RuRh4Ga5 (space group P4/mmm) by GGA-PBEsol → formation energy from the elements -0.7 eV atom⁻¹
InGa5Sb6 (space group P3m1) by r2SCAN+SOC (remark: doubtful: it includes the strain energy of another functional's geometry) → formation energy from the elements -0.2 eV atom⁻¹
ordered TaSi0.75Ge0.25 (space group C2/m) by LDA (remark: doubtful: it includes the strain energy of another functional's geometry) → formation energy from the elements -0.3 eV atom⁻¹
In4AlGaP2Sb4 (space group P1) by GGA-PBEsol → formation energy from the elements -0.1 eV atom⁻¹
MgPbHgSnTe4 (space group P2/m) by PET-MAD-S 1.6 (machine-learned potential) → formation energy from the elements -0.4 eV atom⁻¹
ordered SnS1.5Te0.5 (space group P3m1) by r2SCAN+rVV10 → formation energy from the elements -0.4 eV atom⁻¹
LiHSe (space group Amm2) by HSE (remark: doubtful: it includes the strain energy of another functional's geometry) → formation energy from the elements -0.6 eV atom⁻¹
Bi2OS2 (space group C2/m) by LDA (remark: doubtful: it includes the strain energy of another functional's geometry) → formation energy from the elements -0.8 eV atom⁻¹
MgY2Ag (space group P4/mmm) by PET-MAD-S 1.6 (machine-learned potential) → formation energy from the elements -0.2 eV atom⁻¹
CaHOBr (space group P6_3mc) by HSE → formation energy from the elements -2.1 eV atom⁻¹
ordered Ti1.5Hf0.5In (space group P4/mmm) by LDA (remark: doubtful: it includes the strain energy of another functional's geometry) → formation energy from the elements -0.1 eV atom⁻¹
FeCo4Ga3 (space group P4/mmm) by r²SCAN → formation energy from the elements -0.2 eV atom⁻¹
CaMgC4 (space group Cmmm) by LDA (remark: doubtful: it includes the strain energy of another functional's geometry) → formation energy from the elements 0.3 eV atom⁻¹
AlAsTe2 (space group R3m) by PET-OMAD-S (machine-learned potential) → formation energy from the elements 0.0 eV atom⁻¹
fcc yttrium dihydride by GGA-PBEsol → formation energy from the elements -0.8 eV atom⁻¹ [experiment: formation enthalpy -54 kcal/mol (298.15 K)]
HfRhPtIn (space group I-4m2) by GGA-PBEsol → formation energy from the elements -0.8 eV atom⁻¹
PdGaIn4 (space group P4/mmm) by GGA-PBEsol → formation energy from the elements -0.2 eV atom⁻¹
Mo3Sb (space group Pm-3n) by r²SCAN → formation energy from the elements 0.1 eV atom⁻¹
La2RhSe (space group R-3m) by SOGGA → formation energy from the elements -1.2 eV atom⁻¹
Ba2Ag3In (space group Cm) by OFR2 (remark: doubtful: it includes the strain energy of another functional's geometry) → formation energy from the elements -0.3 eV atom⁻¹
NiSc2S4 (space group C2/m) by optB86b-vdW (remark: not the ground state; doubtful: it includes the strain energy of another functional's geometry) → formation energy from the elements -1.5 eV atom⁻¹
Ba2ScO3F (space group P4/nmm) by SevenNet-l3i5 (machine-learned potential) → formation energy from the elements -3.3 eV atom⁻¹
IrGe2 (space group Fm-3m) by rVV10 (remark: doubtful: it includes the strain energy of another functional's geometry) → formation energy from the elements -0.1 eV atom⁻¹
BSi2P (space group I-42d) by HSE (remark: doubtful: it includes the strain energy of another functional's geometry) → formation energy from the elements -0.2 eV atom⁻¹
ordered Hf0.5Ti0.5Se2 (space group P2_1) by MS0 → formation energy from the elements -1.1 eV atom⁻¹
Ca2Pt3Si (space group R-3m) by vdW-DF2 → formation energy from the elements -1.1 eV atom⁻¹
ErPdSn (space group P-62m) by MS1 (remark: doubtful: it includes the strain energy of another functional's geometry) → formation energy from the elements -1.1 eV atom⁻¹
ordered Ga0.5Al0.5BP2 (space group Cm) by r²SCAN → formation energy from the elements -0.4 eV atom⁻¹
As4Se3SCl4 (space group Cm) by SevenNet-0+D3(BJ) (machine-learned potential) → formation energy from the elements -0.5 eV atom⁻¹
BaCu3 (space group R-3m) by SOGGA11 → formation energy from the elements -0.1 eV atom⁻¹
AgSn2 (space group Fm-3m) by PET-OMat-S (machine-learned potential) → formation energy from the elements 0.0 eV atom⁻¹
IrPd3 (space group I4/mmm) by r²SCAN → formation energy from the elements 0.1 eV atom⁻¹